Computed values

crystal	space group	system	theory	result
InH₂F	P4/mmm	-0.75% uniaxial strain along [001]	r2SCAN	density of states within about 0.2 eV of the Fermi level 0.056 states/eV per atom; energy relative to the unstrained cell 0.749 meV/atom; uniaxial stress, positive in tension -1.845 GPa
ordered Ba₀.₅Ca₀.₅TiO₃	P4/mmm	-1% uniaxial strain along [001]	PBEsol	lattice constant a 5.554 Å; lattice constant c 3.864 Å; density 5.144 g/cm³; mean distance to the nearest neighbour 2.108 Å; shortest distance from Ti to its first shell of neighbours 1.932 Å; longest distance from Ti to its first shell of neighbours 1.964 Å